DFT results

## B on C's site with added H near the interface of SiO2 on the polar faces of 4H-SiC, 3.8 Å into the 4H-SiC from interface 1, the Si face, (0001), of 4H-SiC against SiO2
r2SCAN results
remark: one site in one model; a metastable level in HSE06; the passivant doesn't stay bonded at the defect; the same calculation in HSE06 missed its lab check
thermodynamic charge-state transition energy (-1/-2) measured from the valence band top of 4H-SiC: 1.88 eV